Within HSE06@PBE, ordered ZnS0.5Te0.5 (R3m) is found to have a theoretical band gap of 1.1 eV. Measurements on ZnS0.5Te0.5 (alloy) find a band gap of 2.36 eV. a (100)-oriented Ni2MgP2 surface (I4/mmm) (d_slab = 9.6 Å) was studied in DFT-HSE06, where its theoretical band gap equals 0.0 eV. Within r2SCAN+D3(BJ), a (100)-oriented AgTi2 surface (I4/mmm) (d_slab = 4.4 Å) is found to have a theoretical band gap of 0.0 eV. Ni5Fe4Mn (P4/m) was studied in DFT-HSE06, where its theoretical band gap equals 0.0 eV. Within HSE06+D3(BJ), an atomically thin sheet of AsP3 (Cm) (3-layer slab) is found to have a theoretical band gap of 1.2 eV. SrSeO3 (Pnma) was studied in DFT-HSE06, where its theoretical band gap equals 5.4 eV. Within DFT-HSE06, a (010)-oriented SnMgO2 surface (Ama2) (d_slab = 9.3 Å) is found to have a theoretical band gap of 2.5 eV. NiPd6Cr2 (Fmmm) was studied in DFT-r2SCAN (remark: not the ground state), where its theoretical band gap equals 0.0 eV. Within HSE03, Cu2SrSiS4 (I-42m) is found to have a theoretical band gap of 2.4 eV. When Cu2SrSiS4 (trigonal) is measured, the band gap is 3.4 eV. GaMg3 (R-3m) was studied in DFT-HSE06, where its theoretical band gap equals 0.0 eV. Within DFT-PBEsol, a (010)-oriented Al2B3As3Sb2 surface (Imm2) (d_slab = 5.6 Å) is found to have a theoretical band gap of 0.0 eV. Within DFT (LDA), AlCu2Ni (I-4m2) is found to have a theoretical band gap of 0.0 eV. Within DFT-HSE06, a (11-20)-oriented BiSnAuNi surface (P3m1) (d_slab = 6.3 Å) is found to have a theoretical band gap of 0.0 eV. The (11-20) surface of FrRuF6 (R-3m) (12.2 Å film) was studied in DFT-PBEsol, where its theoretical band gap equals 1.0 eV. Within DFT-HSE06, Cu2YLaSi2 (P-3m1) is found to have a theoretical band gap of 0.0 eV. Within DFT-HSE06, the (100) surface of Pt5NiGeSi2 (I-4m2) (5.8 Å film) is found to have a theoretical band gap of 0.0 eV. Within vdW-DF2, a (10-10)-oriented Ni2Pd surface (P-3m1) (d_slab = 4.5 Å) is found to have a theoretical band gap of 0.0 eV. A (101) film of SrNi2Ga2 (about 12 Å thick (on the ordered crystal's own axes)) was studied in DFT-HSE06, where its theoretical band gap equals 0.0 eV. CoIrNb (Cmcm) was studied in DFT-HSE06, where its theoretical band gap equals 0.0 eV. The (11-20) face of MgCN2 (magnesium carbodiimide) (P6_3/mmc) (d_slab = 8.1 Å) was studied in DFT-PBEsol, where its theoretical band gap equals 3.1 eV. Within DFT-HSE06, a (100)-oriented BiPdCa surface (Pnma) (d_slab = 11.1 Å) is found to have a theoretical band gap of 0.0 eV. Within DFT-r2SCAN, a (100)-oriented In2Pd surface (I4/mcm) (d_slab = 6.5 Å) is found to have a theoretical band gap of 0.0 eV. Within DFT-HSE06, a (11-20)-oriented SnInSb surface (P3m1) (d_slab = 10.7 Å) is found to have a theoretical band gap of 0.0 eV. Within DFT-HSE06, a (001)-oriented alpha-cristobalite germanium oxide surface (P4_12_12) (d_slab = 7.2 Å) is found to have a theoretical band gap of 4.0 eV. As measured, bulk GeO2 (rutile, P42/mnm) has a band gap of 4.68 eV.